Calculated properties

r²SCAN+U predicts that monoclinic AgV2O5 (space group C2) has a formation energy of -1.93 eV/atom.

r²SCAN predicts that tetragonal tin (space group I4/mmm) (spin polarisation off) has a formation energy of 0.15 eV/atom. Experiment gives Sn (grey tin, Fd-3m) a formation enthalpy of -2.09 kJ/mol (298 K, relative to white tin).

r²SCAN predicts that hexagonal MoNi4P (space group P-62m) has a formation energy of -0.20 eV/atom.

r²SCAN gives orthorhombic GeVO4 (space group Cmmm) a formation energy of -2.21 eV/atom.

r²SCANh predicts that triclinic Mg2Al4ZrSiN8 (space group P1) has a formation energy of -1.50 eV/atom.

r²SCAN predicts that Sc2Mn3Co (space group P63/mmc) (no spin) has a formation energy of 0.09 eV/atom.

r²SCAN predicts that Cr6Ga3CN2 (space group P63/mcm) has a formation energy of -0.35 eV/atom.

r²SCAN gives cubic Fe7Co8In (space group Pm-3m) a formation energy of -0.15 eV/atom.